First-principles data

Compound; Case; Theory; Remark; Activation energy for molecular desorption from the Arrhenius equation at 400 °C [eV]; 250 °C rate constant for desorption as the intact molecule, as log10(k/s⁻¹); 400 °C rate constant for desorption as the intact molecule, as log10(k/s⁻¹); 550 °C rate constant for desorption as the intact molecule, as log10(k/s⁻¹)
clean (110) surface of tungsten; "MoCl5 adsorbed on a full inhibitor layer of diethyl sulfide (bound by Et2S → C2H5S* + C2H5*; 2.7 per nm²), in-plane cell area 1.48 nm²"; transition-state theory on rev-vdW-DF2//r²SCAN+rVV10; "not checked against measurements; the inhibitors move aside, over an unknown barrier; with estimated vibrations"; 3.42; -14.3; -6.9; -2.3